We ran HSEsol on NiTaF6 (#123) (P4/mmm ordering, 33% unlike pairs) and found that its largest local magnetic moment (spin contribution) is 1.817 Bohr magnetons.

When Sc2ZrCo3 (P4/mmm) is calculated with PBEsol, the largest local magnetic moment (spin contribution) is 0.477 Bohr magnetons, the MAE (positive for easy axis) is -0.001 meV/atom, the magnetocrystalline anisotropy energy density (positive for an easy axis) is -0.006 MJ/m³, the local orbital moment on the most magnetic species is 0.018 Bohr magnetons, the Hill-averaged shear modulus GH is 60.05 GPa and the aggregate Young's modulus Y (VRH) is 156.5 GPa.

When Co2Ir3Al4 (#47) (ferromagnetic alignment) is calculated with LDA, the largest local magnetic moment (spin contribution) is 1.537 Bohr magnetons.

We ran PBEsol on Sr2CoN2O8 (#12) and found that its largest local magnetic moment (spin contribution) is 0.871 Bohr magnetons.

We ran optB86b-vdW on InMgTiCl6 (#149) and found that its largest local magnetic moment (spin contribution) is 0.867 Bohr magnetons.

We ran PBEsol on RbCoGaF6 (#149) and found that its largest local magnetic moment (spin contribution) is 2.614 Bohr magnetons.

We ran r2SCAN+D3(BJ) on C10H8Cl2CuI2N2 (P-1) and found that its largest local magnetic moment (spin contribution) is 0.595 Bohr magnetons.

We ran r²SCAN on ZrMnRhGe (#216) (with the lattice vectors of TiMnRhGe) and found that its largest local magnetic moment (spin contribution) is 0.000 Bohr magnetons, its Poisson's ratio (Voigt–Reuss–Hill average) is 0.320, its longitudinal sound velocity vl (polycrystalline) is 6.920 km/s, its transverse elastic wave velocity in the polycrystal is 3.560 km/s and its θD^el is 503.3 K.

When Zr4FeN2 (#63) (in the ferromagnetic phase) is calculated with r²SCAN (remark: doubtful), the largest local magnetic moment (spin contribution) is 1.360 Bohr magnetons.

We ran LDA on CrRh2Se4 (#12) (ferromagnetic alignment) and found that its largest local magnetic moment (spin contribution) is 2.174 Bohr magnetons.

When MnCo2InN (#123) is calculated with PBEsol, the largest local magnetic moment (spin contribution) is 0.868 Bohr magnetons.

We ran CAM-B3LYP on CoInAlSe4 (#82) and found that its largest local magnetic moment (spin contribution) is 2.576 Bohr magnetons.